Crystal & Space group & Case & Functional & Remark & Result & measured \\
\hline
wurtzite aluminum arsenide & - & (11-20) slab, 10.0 Å film & hybrid DFT (HSE06) & - & calculated smallest direct gap 2.418 eV & bulk AlAs (F-43m): smallest direct gap 3.02 eV \\
GaAl$_{4}$Sb$_{5}$ & Cm & Ge substituting for Sb (next to 2 Al and 2 Ga), 1 in 15 & DFT (r2SCAN) & - & lattice constant a 7.500 Å; lattice constant b 21.77 Å; lattice constant c 4.335 Å; mean distance from the doped site to its 4 nearest neighbours 2.477 Å; change in volume per atom -1.472 % & - \\
PtSe2 & - & neutral Se vacancy in a sheet, 36-atom cell & DFT-PBE & doubtful & electron affinity 4.68 eV & - \\
zinc metatitanate & Pna2$_{1}$ & (0 1 0) slab, 10.2 Å film & DFT (r2SCAN) & - & surface energy 1.32 J/m² & - \\
W$_{2}$Ga$_{5}$ & P4/mbm & (1 0 0) slab, 13.6 Å film & DFT-PBE & doubtful: it includes the strain energy of another functional's geometry & surface energy 1.43 J/m² & - \\
ScAl2N3 & P-3m1 & (10-10) surface, 9.1 Å film & DFT-PBE & - & surface energy 1.18 J/m² & - \\
AuGa & Pnma & (001) surface, 9.7 Å film & optB88-vdW & - & calculated band gap 0.00 eV & bulk AuGa (B31, Pnma): band gap 0 eV (a metal, no gap) \\
fluorite cadmium fluoride & Fm-3m & - & DFT-PBE & - & formation energy -2.18 eV per atom & formation enthalpy -690 kJ/mol (298 K) \\
InGa2As3 & Imm2 & - & DFT-PBE & - & volume 25.8 Å³ per atom & - \\
antimony telluride & R-3m & ultrathin sheet, 1 layer & hybrid DFT (HSE06) & - & ionization potential 5.10 eV & - \\
HfSiO & P4/nmm & - & DFT-PBEsol & - & lattice constant a 3.266 Å; lattice constant c 7.166 Å & - \\
Ni$_{2}$Al$_{5}$ & P6$_{3}$/mmc & neutral vacant Al site (next to 6 Al and 6 Ni), 28-atom cell & DFT-PBEsol & - & density of states within about 0.4 eV of the Fermi level 0.355 states/eV per atom & - \\
FePt$_{2}$Ni & P4/mmm & Al substituting for Ni, 25% Al & DFT-PBEsol & - & density of states within about 0.4 eV of the Fermi level 0.985 states/eV per atom; spin polarisation near the Fermi level -35.50 %; net spin moment of the cell 15.85 μB; largest spin moment on one atom 3.033 μB & - \\
BC2N & P2221 & (110) surface, 12.8 Å film & HSE06@PBE & doubtful: the step to a band edge, which was taken from another method's bands, may not hold here & ionization potential 6.06 eV & - \\
Y$_{2}$TaNbO$_{8}$ & P2 & - & DFT-PBEsol & - & volume 12.1 Å³ per atom & - \\
AlW$_{2}$Mo$_{3}$ & Pm & - & EAM (force field) & - & volume 16.2 Å³ per atom & - \\